Calculated properties

pair of bare Cu(111) and, as its reference, amorphous SiO2 with 4.1 OH/nm², initial uptake of trimethylaluminium after the inhibitor butanethiol (100 Pa; a layer with a one-molecule gap in each cell wherever it stays), precursor partial pressure 10 Pa
functional: transition-state theory on rev-vdW-DF2//r2SCAN+rVV10 (no better than guessing on published processes)
remark: this method missed its lab check on sticking probabilities; first steps on ideal surfaces, not a film's selectivity; one patch of a glass that a learned potential made; the limits are for a further step that takes 1 s or no time; the slab has a lower form; this approach missed its lab check on selectivity; uptake on Cu(111) may be too high
lower limit of log10 of the uptake rate on Cu(111) over that on SiO2 (150 °C): -14.1
lower limit of log10 of the uptake rate on Cu(111) over that on SiO2 (250 °C): -12.3
upper limit of log10 of the uptake rate on Cu(111) over that on SiO2 (150 °C): -7.3
upper limit of log10 of the uptake rate on Cu(111) over that on SiO2 (250 °C): -6.7